First-principles data

We ran LAK on r2SCAN geometries on an O atom (bonded to 2 In and 1 Ga at 1.88 to 2.19 Å) in non-crystalline InGaZnO$_4$ formed by cooling at 3 kelvin per picosecond (defect-free, quenched sample 7) (remark: such values missed their lab check; a learned potential made the glass; the sign means little, as η is near 1) and found that its ¹⁷O C_Q is -4.97 MHz.